DFT results

HSE06 hybrid DFT gives iron pyrite (ferrous disulfide) a computed largest spacing between adjacent energy levels near the Fermi level of 2.048 eV and a computed highest occupied to lowest unoccupied eigenvalue gap of 2.048 eV.

r2SCAN meta-GGA predicts that a thin (101)-oriented layer of ruthenium nickel silicide (RuNiSi4) (~13 Å thick ({111} of the parent cubic lattice), outermost Si replaced by Al) has a D(E) averaged from about 0.2 eV below to about 0.2 eV above EF of 0.388 states/eV per atom.

r2SCAN+D4 gives an antimony atom occupying a selenium lattice site in Al2SeS in P-6m2, hexagonal (doped at 1 in 8, biaxially strained by -2.25% in the (0001) plane) (remark: doubtful: the moment doesn't fit the electron count, so bands are partly filled on this k-mesh) a net μ_spin per cell of 0.555 μ_B and a largest on-site spin moment of 0.169 μ_B.

revPBE+D3(BJ) predicts that the (11-20) surface of InGaNAs in P3m1 (3.7 Å film) has an ionization energy of 5.04 eV.

DFT (PBEsol) gives Pb7S6Se in R-3m, rhombohedral a formation energy of -0.55 eV atom⁻¹.

DFT (PBE) gives a neutral barium vacancy defect (4-fold site) in barium tantalum oxide (Ba2Ta2O7) in Imma, orthorhombic (44-site supercell) a mean radial shift ⟨Δr⟩ of the defect's first neighbours (negative if inward) of 0.073 Å and a maximum host-atom displacement Δr_max of 0.187 Å.

r2SCAN meta-GGA predicts that Co6Fe4NiPt in Fmm2 has a net magnetization of 1.91 μB per atom.

SCAN gives a neutral native silicon interstitial in chalcopyrite magnesium silicon arsenide in I-42d, tetragonal (32-atom supercell, referenced to the pure elements) (remark: doubtful: it includes the strain energy of another functional's geometry) a defect formation energy of 3.16 eV.